DFT results

## Ni_5/GaN(10$\bar{1}$0) (clean surface), minimum-energy configuration found, non-reacted with the surface
r²SCAN+rVV10 results
remark: this method missed its lab check
energy gain per atom on clustering of isolated adatoms (positive if clustering is favourable): 0.92 eV
reaction energy for cluster(N) → cluster(N−1) + isolated adatom, all adsorbed: 1.29 eV
excess energy per atom relative to the bulk metal: 1.14 eV
binding energy per atom relative to free atoms (positive = bound): 3.70 eV
fragmentation energy into adsorbed clusters of 3 and 2 atoms: 1.04 eV

## low-density amorphous structure of InGaZnO$_{4}$ at 4.75 grams per cubic centimetre, In atom (bonded to 5 O; 2.75 Å from the defect) at an O vacancy holding two H (charge +2; as one H on metal and a hydroxyl; the missing O was bonded to 1 Ga and 2 Zn; nearest metals Ga at 1.8 Å, Zn at 2.5 Å, Zn at 2.8 Å, In at 3.1 Å and Ga at 3.7 Å)
LAK on r²SCAN geometries results
remark: such values missed their lab check, which had only other elements; a learned potential made the glass
¹¹⁵In quadrupole coupling C_Q (eQV_zz/h): 194 MHz

## (benzene)(1,3-cyclohexadiene)ruthenium adsorbed on hydroxylated monoclinic ZrO2(-111), with 4.5 bridging OH per nm², intact molecule, surface coverage 0.75 nm^-2
r²SCAN+rVV10 results
net atoms-in-molecules (Bader) charge on the adsorbate: 0.03 e
adsorption-induced vacuum level shift: -0.50 eV

## tetragonal (P42/nmc) HfO2 with Zr on 50% of the cation sites, stress-free, one quasi-random Hf16Zr16O64 cell
r²SCAN+rVV10 results
remark: this method missed its lab check
energy relative to the polar orthorhombic Pca2_1 phase: 53.8 meV per formula unit

## diamond cubic Si [Fd-3m], Te on Si's site next to interstitial C, charge +2, C1 symmetry, local vibrational mode: the 5th highest of 5, mostly of atoms other than the defect's C
r²SCAN results
harmonic isotopic shift Δν relative to ¹²C on ¹³C labeling of the defect's C atom: -0.7 1/cm

## the gas-phase reaction Al(CH3CH(CH3)O)(CH3)2 + SiH3NHSiH3 → Al(CH3CH(CH3)O)(N(SiH3)2)(CH3) + CH4, second reactant: a molecular model of an imide bridge; surface modeled: silicon nitride
ωB97X-D3(BJ) results
Δ‡S at 298 K and 1 bar (singlet PES, referenced to separated reactants): -215.4 J/(mol K)
ΔE$_{ZPE}$ (singlet TS minus separated reactants): -2.0 kJ mol⁻¹

## gas-phase reaction ZrCl3(NHiPr) → ZrCl3(NH2) + propene
transition-state theory on ωB97M(2)//PBE0-D3(BJ) results
remark: not checked against measurements
log10 k$_{uni}$ (s⁻¹) in the high-pressure limit at 200 °C: -17.8
log10 k$_{uni}$ (s⁻¹) in the high-pressure limit at 300 °C: -12.2
log10 k$_{uni}$ (s⁻¹) in the high-pressure limit at 400 °C: -8.3

## sinoite (N$_{2}$OSi$_{2}$), ruthenium interstitial (Ru$_{i}$)
r²SCAN results
remark: the spin is unsure; a lower state may be missing
no. of unpaired e⁻ (charge +2): 2
no. of unpaired e⁻ (charge +1): 1
no. of unpaired e⁻ (charge 0): 0.0
no. of unpaired e⁻ (charge -1): 1
no. of unpaired e⁻ (charge -2): 0.0
no. of unpaired e⁻ (charge -3): 1

## (Mg, Zr)-codoped w-GaN with Mg on 12.5% and Zr on 12.5% of cation sites, cell and ions relaxed to zero stress, single Ga$_{36}$Mg$_{6}$Zr$_{6}$N$_{48}$ SQS cell
GGA-PBEsol results
remark: not checked against measurements
k_t²: 8.4 %

## ordered In$_{0.125}$Al$_{0.875}$N [#8], cadmium replacing aluminum (CdAl), chemically ordered alloy, 2a site, 4 N neighbors, mean bond length 1.91 Å
HSE results
nearest-neighbour distance d$_{NN}$ of Cd (neighbour: N), charge 0: 2.16 Å
distance of the Cd atom from the lattice site, charge 0: 0.06 Å
nearest-neighbour distance d$_{NN}$ of Cd (neighbour: N), charge -1: 2.18 Å
distance of the Cd atom from the lattice site, charge -1: 0.04 Å

## amorphous Si$_{3}$N$_{4}$ with 4.3×10¹⁴ cm⁻² NH$_{2}$ and 4.3×10¹⁴ cm⁻² NH, reaction N-H* + Ru(dmpd)2 → N-Ru(dmpd)* + Hdmpd (Ru(dmpd)2 = bis(2,4-dimethylpentadienyl)ruthenium), lateral cell area 1.16 nm², under 10 Pa of gas
transition-state theory on HSE06-D3(BJ)//r²SCAN+rVV10 results
remark: r2SCAN+rVV10 missed its lab check on sticking probabilities; its edge-sharing tetrahedra may be unusually reactive; one patch of a glass that a learned potential made; the slab has a lower form
lg(r$_{net}$ / s⁻¹) per site, competing pathways excluded, T = 150 °C: -7.0
lg(r$_{net}$ / s⁻¹) per site, competing pathways excluded, T = 250 °C: -4.9
lg(r$_{net}$ / s⁻¹) per site, competing pathways excluded, T = 350 °C: -4.2
lg(r$_{net}$ / s⁻¹) per site, competing pathways excluded, T = 450 °C: -3.8

## silicon-rich amorphous SiN:H network in which H makes up 13% of the atoms (Si$_{52}$N$_{56}$H$_{16}$ cell), reaction Si-Si + HF → Si-F + H-Si of one molecule with one Si-Si bond, at one representative 2.34 Å bond, attacked Si coordinated to 3 N and 1 Si, leaving Si coordinated to 3 N and 1 Si at 94°, 101° and 129° to that bond
transition-state theory on r²SCAN+rVV10 results
remark: not checked against measurements; the glass is a bond-switching model; other bonds change too; may be several orders of magnitude too high; the highest of 2 saddles; no tunnelling or back reaction
common logarithm of the rate constant in s⁻¹ at T = 25 °C, given a molecule neighboring the bond: -20.5
log₁₀ of the pseudo-first-order rate constant per bond in s⁻¹, in equilibrium with gas at 1 bar and 25 °C: -21.9